[hybrid DFT (HSE06)] Ga1 N1, V_Ga-Be_Ga pair, charge -1, spin 3/2, about C1 symmetry, nucleus: Ga with 4 N at 1.93 to 1.97 Å, 1.93 Å from the atom with the most spin (remark: the isotropic part lacks core polarization): principal ⁶⁹Ga hyperfine value (smallest in size) = -35.6 MHz, principal ⁶⁹Ga hyperfine value (middle in size) = -38.8 MHz, principal ⁶⁹Ga hyperfine value (largest in size) = -39.9 MHz
[hybrid DFT (HSE06)] beta-Ga2O3 [C2/m], Li on Ga's site next to Sn on Ga's site, charge 0, spin 1/2, on the Ga site with 6 O at a mean 2.00 Å and the Ga site with 6 O at a mean 2.00 Å, about C1 symmetry, nucleus: Ga with 4 O at 1.80 to 1.88 Å, 3.31 Å from the atom with the most spin (remark: the isotropic part lacks core polarization): principal ⁶⁹Ga hyperfine value (smallest in size) = -5.04 MHz, principal ⁶⁹Ga hyperfine value (middle in size) = -6.29 MHz, principal ⁶⁹Ga hyperfine value (largest in size) = -6.58 MHz